PBEsol predicts that a (110) superlattice of perovskite SrTiO3 and LaAlO3 (3 and 1 cation planes in turn, stress-free) (remark: not checked against measurements) has an energy relative to 0.75 perovskite SrTiO3 + 0.25 perovskite LaAlO3 of 30.6 meV per formula unit.